Simulation summary

According to GGA-PBEsol, Mg substituting for Si at the (110) twin boundary in MnP-type NiSi (one solute atom per 0.68 nm²) (remark: not checked against measurements) has a ΔE$_{seg}$ for the lowest-energy segregation site, bulk NiSi substitutional reference (negative = attractive) of -0.38 eV.